At the r2SCAN+rVV10 level, a sheet of PtHf4S8TeSe (remark: doubtful: the cell and its end members may not have kept one structure) shows an enthalpy of mixing from the two-dimensional end members Hf4PtS8Se2 and Hf4PtS8Te2 of the same structure type of 0.860 meV per atom.